compound & system & functional & remark & Ge 3d5/2 core ionization energy (relative to the vacuum level of the surface with no adsorbate, calibrated using one experimental peak) [eV] & XPS chemical shift of Ge 3d5/2 from the substrate component [eV] \\
\hline
unpassivated germanium (100) in the p(2×2) tilted-dimer structure & surface Ge atom (bonded to 3 Ge, and to C of the adsorbate; 0.3 Å below the adsorbate-free surface's top heavy atom; Ge-Ge 2.50 to 2.63 Å, Ge-adsorbate C 1.98 Å) beside the adsorbed product of the step ZnEt* → Zn* + Et* (earlier: ZnEt2 dissociates at its bond to Et), coverage 0.78 per nm² & PBEsol ΔSCF on r²SCAN+rVV10 geometries & its lab check passed, but had no case like this; a 3p hole stands in for the 3d one; the product may have lower forms & 33.89 & 0.07 \\